DFT results

r²SCAN-D4/SMD//B3LYP-D4 predicts that aqueous-phase scission of the silicon–nitrogen bond in SiF<sub>3</sub>-NHSi(CH<sub>3</sub>)<sub>3</sub> (a molecular model for SiCN) by the HF<sub>2</sub>⁻ ion (microsolvated by 3 extra waters, 1 mol/L etchant, associative route) (remark: this method missed its lab check; in ωB97M-V/SMD it lies below a neighboring minimum, so is no barrier from that side) has an activation free energy ΔG‡ from the isolated reactants to TS1 at 25 °C (H transfer with formation of the Si-F bond) of 25.4 kJ mol⁻¹.
ωB97M-V/SMD//B3LYP-D4 gives Si-C scission of SiF<sub>3</sub>-CH<sub>2</sub>NH<sub>2</sub> by F⁻ in water, modelling a low-k film before or after plasma exposure (microsolvated by 3 extra waters, 1 mol/L etchant, associative route) (remark: this method missed its lab check; no saddle was found, so a constrained structure stands in for it) an activation free energy ΔG‡ from the isolated reactants to TS1 at 25 °C (H transfer with formation of the Si-O bond) of 44.8 kJ mol⁻¹.
ωB97M-V/SMD//B3LYP-D4 gives the wet-etch step in which aqueous NH<sub>2</sub>O⁻ breaks the SiF<sub>2</sub>-Si bond on a Si(100)-like edge of the H-capped Si10 cage (microsolvated by 3 extra waters, 1 mol/L etchant, associative route) (remark: this method missed its lab check; no saddle was found, so a constrained structure stands in for it) a G(TS1) − G(separated reactants) for Si–O formation at 25 °C of 24.7 kJ mol⁻¹ and a Gibbs energy of the fourth transition state relative to the separated reactants (Si-Si breaks, 25 °C) of -48.7 kJ/mol.
r²SCAN-D4/SMD//B3LYP-D4 gives aqueous W-O scission with H<sub>3</sub>PO<sub>4</sub> as the etching species (WO<sub>2</sub>(OH)-OWO<sub>2</sub>OH cluster for WO<sub>3</sub>) (4 additional explicit H₂O, etchant at 1 mol L⁻¹, path starting with binding of the new group at the metal center) (remark: this method missed its lab check; the vibrations don't confirm a saddle; includes the metal's uptake of water; the metal may hold too few waters; forms with a further bridge, which can be much lower, were left out) a G(TS1) − G(separated reactants) for W–O formation at 25 °C of -21.7 kJ mol⁻¹.
ωB97M-V/C-PCM//B3LYP-D4 predicts that the oxidation of the Ga–As bond in Ga(OH)<sub>2</sub>(H<sub>2</sub>O)-AsH<sub>2</sub> (a cluster model of GaAs) by aqueous H<sub>2</sub>O<sub>2</sub> in the presence of H<sub>3</sub>O⁺ (3 additional explicit water molecules, 1 M preassociated etchant, stepwise oxidation) (remark: this method missed its lab check; includes the metal's uptake of water; the metal may hold too few waters) has an activation free energy ΔG‡ from the isolated reactants to TS1 at 25 °C (H transfer with formation of the Ga-O bond) of -8.3 kJ mol⁻¹ and a Gibbs free energy of the intermediate (bond intact, new non-water ligand on the metal) relative to the separated reactants at 25 °C of -51.2 kJ mol⁻¹.
ωB97M-V/SMD//B3LYP-D4 gives the aqueous cleavage of the Ge-Ge bond of GeH-Ge at a corner of a ten-atom germanium cage capped with H, as on a (111) face (a cluster model of germanium), by HF<sub>2</sub>⁻ (reactants plus 3 explicit H2O, etchant conc. 1 M, direct non-adduct route) (remark: this method missed its lab check; no saddle was found, so a constrained structure stands in for it) a Gibbs energy of TS1 with respect to the separated reactants at 25 °C, step with Ge-F bond formation, Ge-Ge bond scission and 2 H transfers of 148.3 kJ mol⁻¹.